DFT results

crystal, system, functional, remark, result
amorphous Si3N4 with 4.3 NH2 and 4.3 NH per nm², "reaction NH2* + imidazole → N2C3H3* + NH3, 1.16 nm² cell", HSE06-D3(BJ)//r²SCAN+rVV10, not checked against measurements; its edge-sharing tetrahedra may be unusually reactive; one patch of a glass that a learned potential made; other bonds change too; the slab has a lower form, "adsorbed-product state energy with respect to the isolated reactants -0.65 eV; ΔE, separated reactants → separated products -0.49 eV; ΔE_des (gaseous product) 0.17 eV"
the reaction cyclo[C(CH2CH3)(O)CCHCHCHCH]* → cyclo[C(CH2CH3)(O)CCCHCHCH]* + H* on Mo(321), -, RPBE//rev-vdW-DF2, not checked against measurements, reaction energy at infinite separation of the adsorbed species -0.78 eV
reaction Ru(Me-amd)2* + O* → Ru(CH3NC(CH3)NCH2)(Me-amd)* + OH* on Ru(10-11), "Me-amd: N,N'-dimethylacetamidinate", rev-vdW-DF2, this method puts whole depositions too far uphill, reaction energy at infinite separation of the adsorbed species 0.24 eV
"CH3CNC(ads) → CH3C(ads) + CN(ads) on δ-Ni2Si(100) with Ni termination, axes b < a < c", -, RPBE//rev-vdW-DF2, not checked against measurements, reaction energy at infinite separation of the adsorbed species -0.36 eV
SiCl3N(CH3)2* decomposition to SiCl2N(CH3)2* + Cl* on the Si termination of C49-TiSi2(021) in the a < c < b cell setting, -, optB88-vdW//rev-vdW-DF2, not checked against measurements, reaction energy at infinite separation of the adsorbed species -0.90 eV
the reaction CH3NH2* → CH2NH2* + H* on Rh(111), -, r²SCAN+rVV10//rev-vdW-DF2, not checked against measurements; the slab's lower magnetic state isn't used, reaction energy at infinite separation of the adsorbed species -0.18 eV
CH4* → CH3* + H* on Al/Rh-terminated RhAl(110), -, r²SCAN+rVV10//rev-vdW-DF2, not checked against measurements, reaction energy at infinite separation of the adsorbed species -0.01 eV
CH2CHC(a) → CHCHC(a) + H(a) on the (110) face of CsCl-prototype RuSi terminated by both Ru and Si, -, r²SCAN+rVV10//rev-vdW-DF2, not checked against measurements, reaction energy at infinite separation of the adsorbed species 0.37 eV
MoBr4* + SiH3* -> MoBr3* + SiH3Br* on Si-terminated Mo3Si (110), -, r²SCAN+rVV10//rev-vdW-DF2, this method puts whole depositions too far uphill, reaction energy at infinite separation of the adsorbed species -0.51 eV
CH3CHCH* → CH2CHCH* + H* on the Si-terminated CoSi2(111) surface, -, rev-vdW-DF2, not checked against measurements, reaction energy at infinite separation of the adsorbed species 0.20 eV
reaction Al(CH3CH(CH3)O)(N(CH3)2)* → Al(N(CH3)2)* + CH3CH(CH3)O* on Al-terminated Al3Ti(110), -, optB88-vdW//rev-vdW-DF2, this method puts whole depositions too far uphill, reaction energy at infinite separation of the adsorbed species 0.69 eV
elementary step CH3CHNCH3* + * → CH3CNCH3* + H* on θ-CuAl2(001) with Al termination, -, optB88-vdW//rev-vdW-DF2, not checked against measurements, reaction energy at infinite separation of the adsorbed species 0.71 eV
α-cristobalite SiO2(101) surface with 4.9 single silanol groups/nm², "reaction O-SiH(NMe2)2* + OH → O-Si(NMe2)2* + H2O (hydrogen abstraction by a radical; following O-H* + SiH(NMe2)3 → O-SiH(NMe2)2* + HNMe2; the grafted Si is bonded to one O of the surface), simulation cell of area 1.63 nm²", rev-vdW-DF2//r²SCAN+rVV10, not checked against measurements, "E(separated products) − E(separated reactants) -1.34 eV; reaction energy ΔE from non-interacting reactants to adsorbed products, desorption not included -1.57 eV; energy of desorption of the volatile reaction product 0.23 eV"
amorphous Na2Si2O5, "reaction Na-O + H2O → Na-OH + H-O of one molecule with one Na-O bond, at one 2.23 Å bond picked as typical, with the attacked Na bonded to 5 O, and the leaving O to 1 Si and 3 Na at angles of 97°, 97° and 134° to the bond", PBE0-D3(BJ) on r²SCAN+rVV10 geometries, the same calculation in r2SCAN+rVV10 missed its lab check on reaction energies; a learned potential made the glass; other bonds change too; the search is unsure in glasses with a metal; the attacked bond doesn't fully break, "reaction energy ΔE referenced to the isolated molecule and the bare glass, negative if favorable 0.49 eV"
the reaction Ti(NH2)Br4* → Ti(HBr)(NH)Br3* on N/Ti-terminated TiN(100), -, rev-vdW-DF2, this method puts whole depositions too far uphill, reaction energy at infinite separation of the adsorbed species 1.22 eV
SiF3N(CH3)2* → SiF2N(CH3)2* + F* on Co/Si-terminated CoSi(100), -, optB88-vdW//rev-vdW-DF2, not checked against measurements, reaction energy at infinite separation of the adsorbed species -0.68 eV